DFT results

| Crystal | Space group | System | Theory | Remark | Result |
|---|---|---|---|---|---|
| amorphous SiO2 with 4.1 OH per nm² | - | reaction O-H* + HfCp(NMe2)3 → O-Hf(C5H5)(NMe2)2* + HNMe2 (HfCp(NMe2)3 = (cyclopentadienyl)tris(dimethylamido)hafnium) at a full inhibitor layer of 2,2,6,6-tetramethyl-3,5-heptanedione (enol) (bound by Hthd + OH* → C11H19O2* + H2O; 1.4 per nm²), 1.45 nm² cell, gas at 10 Pa | transition-state theory on optB88-vdW//r2SCAN+rVV10 | not checked against measurements; one patch of a glass that a learned potential made; the reference layer relaxed to a lower form; the slab has a lower form; with estimated vibrations | Arrhenius activation energy of the reaction from the adsorbed state (250 °C) 1.39 eV; log10 of the rate constant of the reaction from the adsorbed state in s⁻¹ (250 °C) -3.8; log10 of the reverse rate constant in s⁻¹ (250 °C) 9.6; log10 of the reaction probability per collision (250 °C) -12.3 |
| amorphous hydrogenated silicon carbide (a-SiC:H) containing 42 at.% hydrogen (Si40C44H60 model) | - | reaction Si-H + H2O → Si-OH + H2 of one molecule with one Si-H bond, at one typical bond of length 1.48 Å, where the Si under attack is bound to H at 1.48 Å and three C at 1.92, 1.93 and 2.03 Å, and the departing H to 1 Si | transition-state theory on r2SCAN+rVV10 | not checked against measurements; the glass is a bond-switching model; no tunnelling or back reaction | log10 of the prefactor in s⁻¹ (including the zero-point term, 900 °C) 12.5 |
| Rh1 Sn4 | #142 | structure optimized with r2SCAN | r2SCAN + SOC | - | mean Fermi velocity 6.46 ×10⁵ m/s |
| distorted cubic TaN(100) without adsorbates | - | surface Ta atom (bonded to 5 N, and to O of the adsorbate; 0.1 Å below the adsorbate-free surface's top heavy atom; Ta-N 1.96 to 2.72 Å, Ta-adsorbate O 1.92 Å) beside reacted O3 (split into 3 × O (on Ta)), adsorbate coverage of 0.65 per nm² | PBEsol ΔSCF on r2SCAN+rVV10 geometries | its lab check passed, but had no case like this; the thin slab distorts; the surface is metastable, as it has a lower form; the slab is probably too thin, so it may be 0.4 eV off; its calibration, in a metal, may not carry over; other products may be lower | core-level Ta 4f7/2 binding energy (from the Fermi level, calibrated to one measured line) 24.02 eV |
| Ge1 Os1 Zr1 | #189 | structure optimized with r2SCAN | PBEsol + Boltzmann transport with a constant mean free path | the same calculation in r2SCAN missed its lab check; a component's sign depends on the scattering that is assumed; so anisotropic that a polycrystal's value can lie far from the mean | ordinary weak-field Hall coefficient at 295 K (negative if electron-like) (field along a) -1.69 ×10⁻¹⁰ m³/C; ordinary weak-field Hall coefficient at 295 K (negative if electron-like) (field along c) -17.2 ×10⁻¹⁰ m³/C; ordinary weak-field Hall coefficient at 295 K (negative if electron-like) (averaged over directions) -6.85 ×10⁻¹⁰ m³/C |
| cleavage of fluorine from surface-bound SiF2I, with SiFI and F both staying adsorbed, on NiSi2(111) terminated by silicon | - | - | RPBE//rev-vdW-DF2 | not checked against measurements | reaction energy (each species adsorbed separately) 0.13 eV |
| structurally rearranged NH2- and NH-functionalized amorphous Si3N4 with fluorine in place of 1.7 NH2 groups per square nanometer | - | 1.16 nm^2 surface supercell | r2SCAN+rVV10 | one patch of a glass that a learned potential made | highest occupied level of the slab's upper half (relative to vacuum) -5.49 eV; lowest unoccupied level of the slab's upper half (relative to vacuum) -1.09 eV |
| amorphous-phase Ga2O3 | - | Ga atom (neighbours O at 1.84, 1.87, 1.90, 2.00 and 2.10 Å; nearest metal Ga at 2.91 Å; 1.99 Å from the defect) at an O vacancy (charge +1; the missing O was bonded to 3 Ga; nearest metals Ga at 1.7 Å, Ga at 2.0 Å, Ga at 2.3 Å, Ga at 3.1 Å and Ga at 3.2 Å) | LAK on r2SCAN geometries | not checked against measurements; a learned potential made the glass; the isotropic part lacks core polarization; this form is never the stable one in HSE06 | isotropic ⁶⁹Ga hyperfine coupling 56.0 MHz; principal ⁶⁹Ga hyperfine value (smallest in size) 45.0 MHz; principal ⁶⁹Ga hyperfine value (middle in size) 47.0 MHz; principal ⁶⁹Ga hyperfine value (largest in size) 75.0 MHz |
| hydroxylated wurtzite ZnO(0001) (5.6 bridging OH/nm²) | - | Zn atom (in HOZn; bonded to O, and to 2 O of the surface) of the adsorbed product of the step O-ZnEt* + H2O → O-Zn(OH)* + C2H6 (earlier: ZnEt2 binds at O-H and loses Et as C2H6), adsorbate coverage of 0.92 per nm² | PBEsol ΔSCF on r2SCAN+rVV10 geometries | its lab check passed, but had no case like this; the slab has an unscreened polarization field; the slab's own field lowers the top's lines by roughly 0.2 eV against the substrate's; the product may have lower forms | core-level Zn 2p3/2 binding-energy shift (relative to the substrate's own line) 0.89 eV |
| unsupported (-101) nanosheet comprising 8 cationic layers of m-ZrO2 (P21/c) | - | adsorbate density 3 H2O/35 Å² on each face | LDA on r2SCAN+rVV10 geometries | the same calculation in r2SCAN+rVV10 missed its lab check | surface energy (mean of both faces, relative to the crystal and free H2O at 0 K) -0.67 J/m2; energy change from the bare film (per H2O taken up, negative if favorable) -1.607 eV |
| amorphous-phase InGaZnO4 | - | O atom (bonded to 1 Ga and 2 Zn; 2.48 Å from the defect) at an O vacancy (charge +2; the missing O was bonded to 3 In and 1 Zn; nearest metals Zn at 1.7 Å, In at 2.2 Å, In at 2.3 Å, Ga at 3.1 Å and Ga at 3.3 Å) | HSE06 on r2SCAN geometries | such values missed their lab check; a learned potential made the glass; includes a lasting rearrangement of the glass | quadrupole coupling C_Q of ¹⁷O 7.16 MHz |
| adsorbate-free Co(0001) surface | - | ordered monolayer of the phosphonic acid C8H19O3P (R-PO(OH)2 → RPO3H* + ½ H2, R = octyl), grafting density 3.81 molecules/nm², 1 per simulation cell | r2SCAN+rVV10 on rev-vdW-DF2 geometries | not checked against measurements | reaction energy per molecule (from the uncoated surface and the gas, negative if favourable) -2.47 eV; work function of the uncoated surface 5.12 eV |
| Ag | #225 | brittle cleavage along a (111) sheet of Cu solutes occupying Ag lattice sites, Cu coverage 3.42 atoms nm⁻² or 1 per 4 primitive 1×1 cells, no net cell charge, cleavage through a 2.37 Å interlayer gap | r2SCAN+rVV10 on r2SCAN geometries | not checked against measurements | change in the rigid work of separation per Cu atom (from the pure crystal's) 0.20 eV; peak traction (in rigid separation, estimated at r2SCAN's peak opening) 14.8 GPa; relative change in the peak traction (from the pure crystal's, estimated at r2SCAN's peak opening) 6.0 % |
| gas-phase reaction Sc(nPr)3 → Sc(nPr)2 + nPr | - | - | a collision-limit estimate on PBE0-D3(BJ) | not checked against measurements | log10 of an upper bound on the high-pressure rate constant in s⁻¹ (200 °C) -10.1; log10 of an upper bound on the high-pressure rate constant in s⁻¹ (300 °C) -4.8; log10 of an upper bound on the high-pressure rate constant in s⁻¹ (400 °C) -1.0 |
| the reaction cyclo[CH(CH2CH3)CH2CH2CH2CH2CH2]* → cyclo[C(CH2CH3)CH2CH2CH2CH2CH2]* + H* on Ru(0001) | - | - | RPBE//rev-vdW-DF2 | - | energy of the transition state relative to the gas-phase reactant 1.85 eV |
| Cl adsorbed on clean Al(110), coverage 13.3 nm⁻² | - | reaction 1/2 Cl2(g) → Cl(surface), 0.90 nm^2 surface supercell | rev-vdW-DF2//r2SCAN+rVV10 | r2SCAN+rVV10 missed its lab check; a rebuilt layer, which a real surface needn't reach | mean reaction energy (from zero up to this coverage) -2.24 eV; mean reaction energy (from 8.9 per nm² up to this coverage) -2.13 eV |
| 4H-SiC | - | F dopant on a C site, 4H polytype, charge 0, spin 1/2, on the quasi-cubic site of C, about Cs symmetry, nucleus: F with 1 Si at 1.65 Å, part of the defect, 2.27 Å from the atom with the most spin | DFT-HSE06 | in a test radical the isotropic part was over 25% off the all-electron value | isotropic ¹⁹F hyperfine coupling a 160 MHz; axial ¹⁹F hyperfine coupling b (A∥ = a + 2b) 15.9 MHz |
| ClF3 on am-Al2O3 with a surface OH concentration of 7.2×10¹⁴ cm⁻² | - | coverage 0.90 per nm², reacted: split into OFCl (with O from the surface, unbound) and 2 × F (on Al), 2 Cl-F bonds opened | r2SCAN+rVV10 | not checked against measurements; one small patch, and a learned potential made the glass; the surface is metastable, as it has a lower form; other products may be lower | reactive adsorption energy from the gas (negative if exothermic) -2.61 eV |
| D513 Cu2Al3(11-20) roughened by 0.5 monolayer of its own atoms on random lattice sites | - | averaged over 2 configurations, surface cell area 142 Å² | LAK + Boltzmann transport | the same calculation in r2SCAN missed its lab check on pure metals; a wider cell would probably scatter more | diffuseness 1 - p of electron scattering (share of drift momentum lost, 0 if specular) 0.728; added resistivity times thickness per surface of a thick film (averaged over current directions) 20.72 μΩ cm nm; added resistivity times thickness per surface of a thick film (current along [0001]) 24.56 μΩ cm nm; added resistivity times thickness per surface of a thick film (current along [1-100]) 16.85 μΩ cm nm |
| Mo(110) (clean surface) | - | MoO2Cl2 adsorbed on a full inhibitor layer of chlorotrimethylsilane (bound by SiMe3Cl → SiC3H9* + Cl*; 2.0 per nm²), less one molecule per cell,, simulation cell cross-section 1.54 nm² | transition-state theory on optB88-vdW//r2SCAN+rVV10 | not checked against measurements; with estimated vibrations | Arrhenius activation energy of molecular desorption (400 °C) 4.77 eV; log10 of the rate constant of molecular desorption in s⁻¹ (250 °C) -27.9; log10 of the rate constant of molecular desorption in s⁻¹ (400 °C) -17.6; log10 of the rate constant of molecular desorption in s⁻¹ (550 °C) -11.1 |
| a-In–Ga–Zn–O with cation ratio In:Ga:Zn = 5:1:6 | - | In atom (neighbours O at 2.07, 2.09, 2.13, 2.21 and 2.39 Å; nearest metal In at 3.27 Å; 2.24 Å from the defect) at an O vacancy (charge +1; the missing O was bonded to 4 In; nearest metals In at 1.7 Å, In at 2.2 Å, In at 2.3 Å, In at 2.4 Å and Zn at 3.7 Å) | LAK on r2SCAN geometries | a learned potential made the glass; it may ionize in a larger cell; this form is never the stable one in HSE06 | net s spin on the atom (in its PAW sphere) 0.012 electrons; net p spin on the atom (in its PAW sphere) 0.002 electrons; net d spin on the atom (in its PAW sphere) 0.002 electrons |
| atomic silicon adsorbed on the Si-terminated (110) surface of RhSi in the B20 structure | - | most stable bulk-truncated termination | RPBE + transition-state theory with r2SCAN vibrations | the same calculation in r2SCAN missed its lab check on pure metals' adatoms | log10 of the defect's own diffusion coefficient in cm²/s at 300 °C (along [001]) -7.5; log10 of the surface mass-transport diffusivity δD in cm³/s at 100 °C (along [001], stoichiometric crystal) -27.1; log10 of the surface mass-transport diffusivity δD in cm³/s at 300 °C (along [001], stoichiometric crystal) -20.7; log10 of the surface mass-transport diffusivity δD in cm³/s at 400 °C (along [001], stoichiometric crystal) -19.0 |
| amorphous In-Zn oxide (In:Zn = 1:3) | - | Zn atom (bonded to 4 O at 1.93 to 2.06 Å), defect-free, quenched sample 3 | r2SCAN with semicore states | such values missed their lab check; a learned potential made the glass | quadrupole coupling C_Q of ⁶⁷Zn -14.6 MHz |
| amorphous In-Ga-Zn oxide (In:Ga:Zn = 3:1:1) | - | O atom (of a hydroxyl; neighbours In at 2.13 Å (which has 6 O), In at 2.18 Å (6 O), In at 2.25 Å (6 O); H at 0.975 Å; 0.98 Å from the defect) at interstitial H (charge +1; as a hydroxyl; nearest metals In at 2.4 Å, In at 2.5 Å, In at 2.6 Å, Ga at 3.1 Å and In at 3.1 Å), 1 eV broadening, energy scale calibrated to ZnO's measured peak | LAK with a full core hole on r2SCAN geometries | such values missed their lab check; a learned potential made the glass | onset of the O K-edge absorption (where the cross-section reaches 0.25 Mb) 534.08 eV; centroid of the O K-edge absorption (over 528 to 548 eV) 539.44 eV; peak energy of the O K-edge absorption (1st of 2 peaks) 536.0 eV; peak energy of the O K-edge absorption (2nd of 2 peaks) 539.7 eV |